1. Ir3NiCa2Ge4 (P-4m2, no. 115): DFT-r2SCAN μ0M 0.032 T, degree of spin polarisation at the Fermi energy 7 %
2. VAu7 (Fm-3m): DFT-r2SCAN μ0M 0.29 T, degree of spin polarisation at the Fermi energy 24 %
3. CeRh2Si (Cmcm): DFT-r2SCAN μ0M 0.13 T, degree of spin polarisation at the Fermi energy 65 %
4. PtNi (P4/nmm, no. 129): DFT-r2SCAN μ0M 0.46 T, degree of spin polarisation at the Fermi energy -53 % [expt.: PtNi (disordered, Fm-3m): saturation moment per atom = 0.25 μB (disordered, vibrating sample magnetometer)]
5. LiInNpCl6 (P-31c): r²SCAN+U μ0M 0.13 T
6. Fe4VTi3 (P4/mmm, no. 123): DFT-r2SCAN μ0M 0.25 T, degree of spin polarisation at the Fermi energy 6 %
7. GaPtCoMn (F-43m, no. 216): DFT-r2SCAN μ0M 1.11 T, degree of spin polarisation at the Fermi energy 45 %
8. YNi4Cu (P-6m2): DFT-r2SCAN μ0M 0.18 T, degree of spin polarisation at the Fermi energy -53 %